Simulation summary

| compound | space group | case | theory | remark | result |
|---|---|---|---|---|---|
| AlGa5P2As4 | C2/m | - | r²SCAN | doubtful: the cell and its end members may not have kept one structure | energy relative to the composition-weighted average of Al3PAs2 and Ga3PAs2 in their Immm forms 5.900 meV atom⁻¹ |
| MnPdGa2 (110) surface | P4/mmm | 7.9 Å slab | PBEsol+DMFT | - | calculated band gap E_g 0.00 eV |
| PdPtSn | P21/m | - | r²SCAN | - | average volume per atom 17.6 Å³/atom |
| TaWS4 | Pmmn | 2D sheet, 1 monolayer | HSE06+D3(BJ) | - | E_vac − E_F 6.07 eV |
| Sc4CN | P2/m | neutral Vac_{Sc} (next to 1 C and 2 N), supercell size: 24 atoms, reference: pure elements | HSE06 | doubtful: it includes the strain energy of another functional's geometry | formation enthalpy 3.06 eV |
| rock salt AgCl (001) surface | - | 10.9 Å slab | LDA | doubtful: it includes the strain energy of another functional's geometry | surface energy 0.36 J m⁻² |
| MnAuZn6 | P4/mmm | Ag_{Zn} (next to 4 Mn and 8 Zn), 16.7% Ag-doped | PBEsol+DMFT | - | largest long-lived d-shell local moment in the paramagnetic state 3.137 μ_B; maximum equal-time d-shell moment 3.320 μ_B |
| CrRu5 | Amm2 | - | LDA | - | calculated band gap E_g 0.00 eV |
| wolframite-type MgWO4 | P2/c | Co_{W}, 12.5% Co-doped | HSE06 | - | lattice parameter a 4.671 Å; lattice parameter b 5.660 Å; c-axis lattice parameter 4.920 Å; average of the 6 shortest interatomic distances from the doping site 1.849 Å; ΔV/V (per-atom volumes) -0.824 % |
| Na2TlAs (010) surface | P21/m | 4.5 Å slab | HSE06 | - | calculated lowest direct band-gap energy E_dir 1.010 eV |
| Sb2Se2Te | R3m | Fe substituting for Sb (next to 3 Se and 3 Te), 1 in 14 | LDA | doubtful: the moment doesn't fit the electron count, so bands are partly filled on this k-mesh | total spin moment per cell 4.866 μ_B; largest local magnetic moment (spin contribution) 3.271 μ_B |
| ordered In0.5Ga0.5As | Pmm2 | S_{As} (next to 3 Ga and 1 In), substitution level 1/12 | r2SCAN-L | doubtful: it includes the strain energy of another functional's geometry | substitution energy 0.20 eV |